Simulation summary

Within r2SCAN, cubic HoNi4Sn (F-43m) (remark: 4f moments left out) is found to have a net spin moment of 0.00 μB per atom.

trigonal Na3Hf3W8N16 (P-3m1) was studied in r2SCAN+rVV10, where its net spin moment equals 0.00 μB per atom.